Calculated properties

We ran r2SCAN+rVV10//rev-vdW-DF2 on splitting of chemisorbed SiFI3 into adsorbed SiFI2 and an iodine adatom on Si-terminated CoSi2(111) (remark: not checked against measurements) and found that its reaction energy E_rxn, non-interacting separate adsorbates is -1.63 eV. When a free-standing 0.75 nm diameter [010] nanowire of RhSi [Pnma] (10 atoms per repeat, as Rh5Si5, 300 K, current along the wire) is calculated with RPBE on rescaled r2SCAN geometries (remark: not checked against measurements; functionals differ widely on its moments; its moments gain little, and may vanish with more k-points), the conductance in the ballistic limit is 3.84 G₀, the ballistic conductance per unit cross-sectional area is 0.659 ×10¹⁵ S/m², the ballistic G/A as a fraction of the bulk value is 1.80 and the conductivity normalised by its bulk value at the same constant τ is 1.24. When isolated In atom on free-standing monolayer 1H-MoS2 containing a tilt grain boundary of misorientation angle 21.8° made of 5- and 7-membered rings with Mo-Mo homoelemental bonds (at the transition state for passing through) is calculated with r2SCAN+rVV10, the atom–sheet distance, measured from the sheet's mid-plane is 0.00 angstrom, the Bader charge of In is 0.57 e, the Hirshfeld moment on In is 0.00 μB, the total magnetization is 1 μB, the distance of closest approach between In and S atoms is 2.47 angstrom and the distance of closest approach between In and Mo atoms is 2.51 angstrom. We ran r²SCAN on IrTe2 [P-3m1] (remark: without dispersion, so weakly bound layers or chains may lie too far apart) and found that its unit-cell edge length a is 3.958 angstrom and its c-axis lattice parameter is 5.548 angstrom. As measured, IrTe2 (P-3m1) has a = 3.93, c = 5.393 Å (CdI2 type). When an O atom (bonded to 3 Hf at 1.98 to 2.23 Å; 1.4 Å from the defect's centre; 4.5 Å into the amorphous HfO2 from the interface) at interstitial H (charge +1; 3.7 Å into the amorphous HfO2 from the interface) in a stack of a-HfO2/1L-MoS2 heterostructure is calculated with HSE06 ΔSCF on HSE06+D3(BJ) geometries (remark: atoms' shifts narrowly missed their lab check; one small model of the interface), the O 1s XPS peak shift toward higher binding energy from the average position inside the amorphous HfO2 before the defect is introduced is 0.50 eV. We ran CCSD(T)//ωB97X-D3(BJ) on the gas-phase oxidative addition Rh(acac) + H2O → RhH(acac)(OH) (acac: acetylacetonate) (remark: the same calculation in ωB97M-V missed its lab check on transition metals' reaction enthalpies; a ground state's spin is unsure) and found that its enthalpy of reaction at 298 K is -81.2 kJ/mol. We ran CCSD(T)//PBE0-D3(BJ) on the gas-phase reaction RhCp(CO)(PF3) → RhCp(PF3) + CO (remark: not checked against measurements; a ground state's spin is unsure) and found that its BDE at 298 K is 236.7 kJ/mol. We ran r2SCAN-D4//rev-vdW-DF2 on the sublimation 2 ZnCl2(s) → Zn2Cl4(g) (framework structure, space group P21/c, 12 formula units per primitive cell) (remark: the same calculation in rev-vdW-DF2 missed its lab check on differences between like compounds) and found that its electronic sublimation energy (no vibrational corrections) is 204.4 kJ/mol and its subl. enthalpy (298 K) is 199.5 kJ/mol. When the gas-phase ion-pair formation e⁻ + InMe3(SMe2) → InMe3⁻ + Me2S⁺ + e⁻ is calculated with B2GP-PLYP-D3(BJ)//ωB97X-D3(BJ) (remark: not checked against measurements), the reaction threshold energy from thermochemistry at 0 K is 8.93 eV. When [CdF2(H2O)4](aq) ⇌ [CdF2(OH)(H2O)]⁻(aq) + 2 H2O + H⁺(aq) is calculated with LC-ωPBE-D3(BJ)/SMD//B3LYP-D4 with no outer waters and a literature proton hydration energy (remark: the same calculation in ωB97M-V/SMD missed its lab check; the method's mean absolute error on like measurements is 4.1 log units), the dissociation constant (pKa, 25 °C) is 10.5. When AlN(10-10), with one F on each top Al and one H on each top N is calculated with PBEsol ΔSCF on r2SCAN+rVV10 geometries (remark: its lab check passed, but had no case like this; its calibration, in a metal, may not carry over), the aluminum 2p3/2 ionisation energy (interior line, approx. 6 Å below the surface, relative to vacuum, calibrated against a single measured line) is 79.81 eV. We ran r²SCAN on nitrogen substituting for oxygen in amorphous indium gallium oxide with In:Ga = 2:1 (at an O site originally bonded to In at 2.14 Å, In at 2.16 Å, In at 2.20 Å, In at 2.38 Å) (remark: a learned potential made the glass; not checked against measurements, and a related check on crystals missed; the RPA puts such levels lower in energy; one site in one model) and found that its Ec − ε(+/-) is 0.50 eV.